Computed values

| compound | space group | method | result |
|---|---|---|---|
| LuV2O6 | C2/m | hybrid DFT (HSE06) | calculated minimum direct energy gap 2.52 eV; calculated density 5.79 g cm⁻³; ΔE vs. competing phases 86 meV/atom |
| KBaPS4 | Pnma | hybrid DFT (HSE06) | calculated minimum direct energy gap 3.45 eV |